DFT results

compound & system & theory & remark & equilibrium charge state for EF = E_VBM of a-HfO₂ [e] & charge state of lowest formation energy at the conduction band minimum of amorphous HfO₂ [e] \\
\hline
hydrogen interstitial close to the amorphous HfO₂/amorphous SiO₂ interface & d = 3.4 Å from interface 1 into a-SiO₂, bonding: 1 O (q = +1), 1 Si (q = -1) & DFT-r2SCAN & one site in one model; shallow levels aren't counted & 1 & -1 \\
hydrogen interstitial close to the amorphous HfO₂/amorphous Al₂O₃ interface & distance to interface 1 = 1.0 Å, in a-Al₂O₃, CN(O) = 1 at q = +1, CN(Al) = 1 and CN(Hf) = 1 at q = -1 & DFT-r2SCAN & one site in one model; shallow levels aren't counted & 1 & -1 \\